Task: estimate the PW91 result for orthorhombic TiIrSi2 (Pmn2_1).
Answer: calculated band gap 0.00 eV